First-principles data

an excess bromine atom in a-TaN (in one cell, at the most stable site, with nearby atoms Ta 2.67, Ta 2.70, N 2.74, Ta 2.88, Ta 2.88, N 2.94, Ta 3.02 Å away) was studied in r²SCAN (remark: a most stable site has a host atom moved to another place, and a lower one may have been missed; a learned potential made the glass), where its QTAIM charge on Br equals -0.61 e, its approximate partial atomic volume of bromine equals 24.9 Å^3 and its displacement of the most displaced host atom (N) equals 3.11 Å.
Within r²SCAN, Br trapped at a vacancy of Ru in Ru2Al3 (space group I4/mmm) (Br next to 4 Ru and 5 Al, one Al atom moved from its own site to a site of Ru) is found to have a net Bader charge of bromine of -0.58 e and a Br Bader volume of 16.6 Å^3.